crystal; space group; functional; remark; result; measured
La3Rh2Ge7; Cmmm; DFT (r2SCAN); -; "mean Bader charge on lanthanum atoms 1.50 e; mean Bader charge on rhodium atoms -0.92 e; mean Bader charge on germanium atoms -0.38 e"; -
Au4SrSi2; Cmmm, No. 65; DFT (r2SCAN); -; "spectral width of the hyperbolic regime 0.00 eV; absorptive part ε2 of the interband dielectric function averaged from 800 to 2500 nm 19"; -
Ag4Cu2Ba3; C2/m, No. 12; DFT (r2SCAN); -; "nearest-neighbour bond length d(Cu–Ag) 2.63 Å; nearest-neighbour bond length d(Ba–Ag) 3.44 Å"; -
Tl2GeS3; P-1, No. 2; r²SCAN+rVV10; -; "shear elastic modulus 8.9 GPa; Young's modulus E 23.6 GPa; negative ratio of transverse to axial strain 0.32; density ρ 6.06 g/cm³; bulk modulus 21.3 GPa; universal anisotropy index (5G_V/GR + KV/KR − 6) 3.7"; density 5.66 g/cm³ (triclinic, directly measured density)
Mo2SrBa3O9; P-3m1, No. 164; hybrid DFT (HSE06); -; theoretical Eg (direct) 1.31 eV; -
Ir2ScSi; Cmcm, No. 63; DFT (r2SCAN); -; "3d-projected electron count per Sc site in the occupied bands 1.9; centre of gravity of the occupied Sc 3d states with respect to the Fermi energy -2.33 eV; 5d-projected electron count per Ir site in the occupied bands 8.1; centre of gravity of the occupied Ir 5d states with respect to the Fermi energy -3.09 eV; 3p-projected electron count per Si site in the occupied bands 2.8; centre of gravity of the occupied Si 3p states with respect to the Fermi energy -4.75 eV"; -
Ir5Cr; Cmmm, No. 65; DFT (r2SCAN); -; Cr magnetic moment 2.27 μ_B; -
EuNd3O4Cl4; Pmm2, No. 25; DFT (r2SCAN); -; V/N 18.4 A^3/atom; -
SnIr2Mg2; Immm, No. 71; DFT (r2SCAN); metallic, and in good metals electrons carry most of the heat; "B/G 2.36; longitudinal acoustic velocity 4.30 km/s; shear wave velocity 2.24 km/s; Debye sound velocity vD 2.50 km/s; T_Debye 284 K; minimum phonon thermal conductivity 0.71 W/m·K"; -
C6H3Li2N3O7; P21; r²SCAN+rVV10; -; theoretical energy gap 2.84 eV; -
RhAgNaF6; P4_2nm, No. 102; DFT (r2SCAN); -; "average Bader volume of Na 8.2 Å^3; average Bader volume of Ag 17.9 Å^3; average Bader volume of Rh 11.1 Å^3; average Bader volume of F 14.9 Å^3"; -
NH4MnPO4·H2O; Pmn21; r²SCAN+U+rVV10; -; "maximum spin moment within an atomic sphere 4.22 μ_B; mean spin-splitting energy over the uppermost 1 eV of the occupied bands 0.004 eV; mean spin-splitting energy over the first 1 eV of the unoccupied bands 0.002 eV; min E(other magnetic orders) − min E(altermagnetic orders) 0.0 meV per magnetic atom"; -